First-principles data

We ran HSE06 on an Al-for-Hf substitution (Al_Hf) in polar orthorhombic HfO2 (Pca21, no. 29) (charge 0, spin 1/2, about C1 symmetry, nucleus: O with 3 Hf at 2.01 to 2.22 Å, 2.67 Å from the atom with the most spin) (remark: a lower, rearranged state exists; the electron may be partly the host's own) and found that its principal ¹⁷O hyperfine value (smallest in size) is -1.08 MHz, its principal ¹⁷O hyperfine value (middle in size) is -1.28 MHz, its principal ¹⁷O hyperfine value (largest in size) is -29.3 MHz and its core-polarization part of the isotropic ¹⁷O hyperfine coupling is 7.77 MHz. When a N-for-O substitution neighboring an O monovacancy (N_O–V_O) in β-Ga2O3 (charge 0, spin 1/2, on the O site with 3 Ga at a mean 1.91 Å and the O site with 4 Ga at a mean 2.01 Å, about Cs symmetry, nucleus: O with 3 Ga at 1.83 to 1.94 Å, 4.3 Å from the atom with the most spin) is calculated with HSE06 (remark: this charge is never the stable one), the principal ¹⁷O hyperfine value (smallest in size) is -8.29 MHz, the principal ¹⁷O hyperfine value (middle in size) is -8.32 MHz, the principal ¹⁷O hyperfine value (largest in size) is -9.73 MHz and the core-polarization part of the isotropic ¹⁷O hyperfine coupling is 0.16 MHz. When an interstitial Li atom (Li_i) in low quartz (SiO2) (charge 0, spin 1/2, about C1 symmetry, nucleus: O with 2 Si at 1.61 to 1.63 Å, 3.29 Å from the atom with the most spin) is calculated with HSE06 (remark: this charge is never the stable one; its structure isn't quite that of the measured centre), the principal ¹⁷O hyperfine value (smallest in size) is -12.1 MHz, the principal ¹⁷O hyperfine value (middle in size) is -12.3 MHz, the principal ¹⁷O hyperfine value (largest in size) is -18.4 MHz and the core-polarization part of the isotropic ¹⁷O hyperfine coupling is 1.18 MHz. We ran HSE06 on a Mg-for-Al substitution neighboring an O monovacancy (Mg_Al–V_O) in alpha-Al2O3 (charge 0, spin 1/2, about C1 symmetry, nucleus: O with 4 Al at 1.88 to 1.96 Å, 4.2 Å from the atom with the most spin) and found that its principal ¹⁷O hyperfine value (smallest in size) is -23.1 MHz, its principal ¹⁷O hyperfine value (middle in size) is -23.1 MHz, its principal ¹⁷O hyperfine value (largest in size) is -37.7 MHz and its core-polarization part of the isotropic ¹⁷O hyperfine coupling is 3.36 MHz.